Compound, Symmetry, Method, Remark, "E_mix (ref. Li₂TaNbO₆ and Li₂BiNbO₆, both R3) [meV atom⁻¹]"
Bi1 Li4 Nb2 O12 Ta1, R3, SevenNet-0 (machine-learned potential), doubtful: the cell and its end members may not have kept one structure, 3.006